{"compound": "Ag3Ge2Si3P6", "space_group": "I-43m", "method": "r²SCAN", "theoretical E_gap [eV]": 0.66}
{"compound": "CdBe3Se4", "space_group": "Pmn21", "method": "r²SCAN", "electronic dielectric permittivity εel (r2SCAN meta-GGA)": 5.87}
{"compound": "TiVO₄", "space_group": "I4₁md, No. 109", "method": "r2SCAN+U", "modulus of rigidity [GPa]": 118, "Young's modulus E [GPa]": 307}
{"compound": "TaCrGe", "space_group": "P-62m, No. 189", "system": "(20-21) facet", "method": "r²SCAN", "specific surface energy [J/m²]": 2.00}
{"compound": "Pb₄Zr₃GeO₁₂", "space_group": "R3m, No. 160", "system": "(11-20) facet", "method": "r²SCAN", "specific surface energy [J/m²]": 0.92}
{"compound": "Cu₃PS₄", "space_group": "Pmn2₁, No. 31", "method": "HSE06", "theoretical E_gap [eV]": 2.24}
{"compound": "LuMg₂N₂", "space_group": "P-3m1, No. 164", "method": "r2SCAN+rVV10", "formation energy from the elements [eV/atom]": -1.21}
{"compound": "Y6AgP3S3", "space_group": "P4/nmm", "method": "a learned potential, on a structure that the potential relaxed and DFT didn't", "volume after relaxation with a machine-learning interatomic potential instead of DFT [A^3/atom]": 21.28, "ΔEf with both energy and relaxation from an ML potential instead of DFT [eV/atom]": -1.884, "ΔE_MLIP vs. competing phases (MLIP-relaxed, not DFT-relaxed) [meV per atom]": 95}
{"compound": "GaGeP", "space_group": "P3m1, No. 156", "system": "(10-11) facet", "method": "r²SCAN", "specific surface energy [J/m²]": 1.10}
{"compound": "Cs₂AuCl", "space_group": "Fm-3m, No. 225", "method": "r²SCAN", "theoretical smallest direct band-gap energy Eg,dir [eV]": 3.69}
{"compound": "CuAlSi₂As₄", "space_group": "I-42m, No. 121", "method": "r²SCAN", "calculated density [g/cm³]": 4.40, "E_compound − E_competing phases [meV per atom]": 33, "cohesive energy of the solid [eV/atom]": 3.75}
{"compound": "SrCu₂Si₂", "space_group": "I4/mmm, No. 139", "method": "r²SCAN", "magnetic moment [μB per atom]": 0.00}
{"compound": "Ca₅PtAu₂", "space_group": "Pbam, No. 55", "method": "r2SCAN, for the best-conducting or the mean polarisation", "first plasmon energy Ep (best-conducting or mean polarisation) [eV]": 3.31}
{"compound": "Th₂N₂S", "space_group": "P-3m1, No. 164", "system": "(01-11) facet", "method": "r²SCAN", "ionization potential (IP) [eV]": 4.51}
{"compound": "CsMgI₃", "space_group": "P6₃/mmc, No. 194", "method": "G0W0@r2SCAN", "smallest direct energy gap from single-shot GW with r²SCAN orbitals and eigenvalues [eV]": 5.57, "direct QP gap minus fundamental QP gap (G_0W_0 from r2SCAN) [eV]": 0.17, "observed": "band gap 4.8 eV (CsNiCl3 type, approximate value)"}
{"compound": "cristobalite-type BAsO4", "space_group": "I-4", "system": "temperature: 300", "method": "Boltzmann equation in the hybrid HSE06", "mean phonon thermal conductivity at 300 K from Boltzmann transport with the HSE06 hybrid functional [W/(m·K)]": 42.20, "min. principal κL (300 K, BTE, HSE06) [W/(m·K)]": 35.32, "max-to-min anisotropy ratio of the phonon thermal conductivity at 300 K from HSE06 BTE calculations": 1.29, "mean ratio of phonon linewidth to phonon frequency at 300 K from the Boltzmann equation with HSE06 force constants [%]": 0.75, "fractional contribution of the wave-like channel to κph at T = 300 K (BTE, HSE06 force constants) [%]": 0.25}
{"compound": "Ti₃ReO₈", "space_group": "P2/m, No. 10", "method": "r²SCAN", "largest atom-resolved magnetic moment [Bohr magnetons]": 0.84, "saturation magnetic polarisation Js [T]": 0.00, "lowest energy among non-FM spin configurations, referenced to FM [meV per magnetic atom]": -167}
{"compound": "Ru₃OsGa₄Al₄", "space_group": "C2, No. 5", "method": "r²SCAN", "theoretical E_gap [eV]": 0.36}
{"compound": "Os2GeP2S", "space_group": "Pm", "system": "(001) surface", "method": "r²SCAN", "remark": "may be polar", "specific surface energy [J/m²]": 1.57}
{"compound": "FeCoPt2", "space_group": "P4/mmm", "system": "(110) surface", "method": "r²SCAN", "WF [eV]": 4.67}
{"compound": "Be₄Sn₂O₇", "space_group": "P6₃mc, No. 186", "method": "r²SCAN", "magnetic moment [μB per atom]": 0.00}
{"compound": "LiW₃O₅N", "space_group": "Cmc2₁, No. 36", "system": "temperature: 300", "method": "Boltzmann equation in r2SCAN+U", "isotropically averaged lattice contribution to the thermal conductivity at 300 K (DFT+U, r2SCAN functional) [W/(m·K)]": 11.2, "lowest directional κL at 300 K (r2SCAN+U, phonon BTE) [W/(m·K)]": 0.37, "ratio of maximum to minimum directional lattice thermal conductivity at 300 K from the Boltzmann transport equation with r2SCAN+U": 47.66, "average frequency-normalised phonon broadening at 300 K from r2SCAN+U Boltzmann transport calculations [%]": 4.63, "κC/(κP + κC) at T = 300 K (r2SCAN+U phonon BTE) [%]": 2.64}
{"compound": "Tl4HgZn5Te8", "space_group": "C2", "system": "temperature: 300, mass of: Hg, mass: 65.4", "method": "Boltzmann equation in r2SCAN, with Hg's mass set to 65.4", "average lattice thermal conductivity at 300 K (BTE, r2SCAN) with the atomic mass of one element changed [W/(m·K)]": 0.41, "largest principal value of the r2SCAN BTE lattice thermal conductivity tensor at 300 K with the mass of one element artificially altered [W/(m·K)]": 0.48, "κ_lat along the lowest-conductivity axis (T = 300 K, BTE, r²SCAN, mass of one atomic species changed) [W/(m·K)]": 0.37, "ratio of κph along the most conductive direction to that along the least conductive at 300 K with one element assigned a different mass (Boltzmann transport, r²SCAN meta-GGA)": 1.29, "mean phonon thermal conductivity of the isotopically pure crystal at 300 K from the Boltzmann transport equation in r2SCAN, with the mass of one element altered [W/(m·K)]": 0.41, "mean phonon Γ/ω at 300 K (r2SCAN BTE, atomic mass of one species altered) [%]": 6.71}
{"compound": "LaMgIO₆", "space_group": "P-31c, No. 163", "system": "temperature: 300", "method": "Boltzmann equation in PET-MAD, on a structure that the potential relaxed and DFT didn't", "Tr(κL)/3 at 300 K (BTE, ML interatomic potential) [W/(m·K)]": 6.94, "κL along the highest-κL direction (BTE, MLIP, 300 K) [W/(m·K)]": 7.43, "smallest eigenvalue of κ_lat (ML potential, phonon BTE, T = 300 K) [W/(m·K)]": 5.96, "max/min LTC anisotropy at 300 K (MLIP-BTE)": 1.25, "average isotopically pure lattice thermal conductivity at 300 K (BTE, machine-learning potential) [W/(m·K)]": 6.96, "average fractional linewidth Γ/ω at T = 300 K from the phonon BTE with an ML potential [%]": 1.36}